According to SevenNet-l3i5 (machine-learned potential), Mo2Al (P63/mmc) has a lowest zone-center optical phonon frequency (negative if imaginary) of -152.3 cm-1.
According to hybrid DFT (HSE06), SrS3 (#41) (remark: doubtful: two programs disagree under PBEsol) has a lattice constant a of 6.997 angstrom.
At the r2SCAN+D3(BJ)-ATM level, RbB2NbO6 (#148) (on the lattice of KB2NbO6) shows an ε(0) of 10.4.
At the DFT (r2SCAN) level, HfTi2N2 (#71) (at 5 GPa) shows a lattice constant a of 3.093 angstrom, a lattice constant b of 4.083 angstrom, a length of lattice vector c of 9.522 angstrom, a D_calc of 8.347 g/cm³, an average nearest-neighbour interatomic distance of 2.083 angstrom and a shortest Ti–neighbor distance in the first coordination shell of 2.052 angstrom.